* Sr9Mg4AgBi9 in Pmc21, No. 26: r2SCAN+rVV10 computed band gap 0.53 eV
* MoAlP in Fdd2, No. 43: HSE06 hybrid DFT computed band gap 0.00 eV